Computed values

pristine RuAl(110), surface Ru atom (bonded to 6 Al and 4 Ru, and to Cl of the adsorbate; level with the adsorbate-free surface's top heavy atom; one of 2 alike) beside reacted SOCl2 (split into OS (on Al and Ru) and 2 × Cl (on Al and Ru)), θ = 1.00 nm⁻² by PBEsol ΔSCF on r2SCAN+rVV10 geometries (remark: its lab check passed, but had no case like this; its calibration, in a metal, may not carry over; other products may be lower) => Ru 3d5/2 XPS peak position on a Fermi-referenced binding-energy scale calibrated with one measured line 278.66 eV